First-principles data

| Compound | Space group | Theory | Result |
|---|---|---|---|
| iron scandium fluoride Fe₂ScF₉ | P-3m1, #164 | r²SCAN+U | nearest neighbours (Fe–F) 1.93 Å; nearest neighbours (Sc–F) 2.01 Å |
| rubidium silver plutonium telluride RbAgPu₂Te₄ | Cmcm, #63 | r²SCAN+rVV10 | nearest neighbours (Ag–Te) 2.77 Å; nearest neighbours (Pu–Te) 3.13 Å; nearest neighbours (Rb–Te) 3.52 Å |
| BiCuZrS4 | Imma | r²SCAN | nearest neighbours (Cu–S) 2.31 Å; nearest neighbours (Zr–S) 2.56 Å; nearest neighbours (Bi–S) 2.77 Å |
| V₂O₃(OH)₃ | P-1, #2 | r²SCAN+U | nearest neighbours (O–H) 0.97 Å; nearest neighbours (V–O) 1.63 Å |